crystal	space group	functional	elastic constant C33 [GPa]	elastic constant C44 [GPa]	Poisson's ratio (Hill average)	longitudinal speed of sound in a polycrystal [km/s]	transverse speed of sound in a polycrystal [km/s]	elastic Debye temperature [K]
Al7AgCa2	P-4m2, No. 115	PBEsol	143.0	41.43	0.253	6.087	3.501	423.8